{"formula": "InGaZnO₄ in a low-density amorphous state at 5.53 g/cm³", "case": "O atom (bonded to 2 In, 1 Ga and 1 Zn; 3.61 Å from the defect) at an O vacancy (charge 0; the missing O was bonded to 2 In and 2 Zn; nearest metals In at 1.6 Å, In at 1.9 Å, Zn at 2.4 Å, Zn at 3.1 Å and Ga at 3.6 Å)", "xc": "HSE06 on r²SCAN geometries", "remark": "such values missed their lab check; a learned potential made the glass", "NQCC C_Q for ¹⁷O [MHz]": 2.22}